DFT results

Formula & Case & Method & Remark & Shortest Ni–Si bond length between adsorbate and surface [Å] & Shortest bond from adsorbate Ni to surface Ni [Å] & Shortest C–Si bond length between adsorbate and surface [Å] & Shortest N–Si bond length between adsorbate and surface [Å] & Maximum C-N bond length within the adsorbate [Å] & max. C-C bond length (adsorbate) [Å] \\
\hline
Ni(CH3NC(CH3)NCH2)(Me-amd) adsorbed on Ni/Si-terminated NiSi(010) (axes b < a < c) & Me-amd: N,N'-dimethylacetamidinate & rev-vdW-DF2 & the surface itself rearranges & 2.24 & 2.43 & 1.97 & 1.81 & 1.47 & 1.51 \\